crystal  space group  method  formation energy per atom [eV per atom]
Nb$_{4}$C$_{3}$N  P2/c  r²SCAN  -0.79
TiYP  P4/nmm  r²SCAN  -1.23
Pb$_{3}$Ba$_{5}$Cl  C2/m  r²SCAN  -1.12
Pd$_{3}$NiK$_{3}$O$_{8}$  C2/m  r2SCAN+U  -1.08